Zn on the Ni sublattice at the Σ9 (221)[11̄0] symmetric tilt GB of CsCl-ordered NiAl, substituting for Ni 2.7 Å from the boundary plane, one solute atom per 0.74 nm² by DFT (r2SCAN) (remark: not checked against measurements) -> solute segregation energy, referenced to a substitutional site in bulk NiAl (negative values favour segregation) -0.38 eV